Simulation summary

an interstitial Ir atom in OSG (SiCOH) with two methyl groups per three Si atoms (q = -1, average of the lowest-energy sites of the cells) was studied in DFT-r2SCAN (remark: this method missed its lab check; the glass is a bond-switching model), where its dNN of Ir equals 1.69 angstrom.